DFT results

With r²SCAN, we obtain for NaBaSeF (P4/nmm) an average volume per atom of 24.3 A^3/atom. Calculations on K₃NbTe₂S₂ (Fmm2) with r²SCAN+rVV10 yield an average volume per atom of 33.9 A^3/atom. Calculations on Fe₂BeGe₂ (Pnma) with r²SCAN yield an average volume per atom of 12.4 A^3/atom. With r²SCAN, we obtain for LuTiTaB₆ (P6̄m2) an average volume per atom of 9.4 A^3/atom.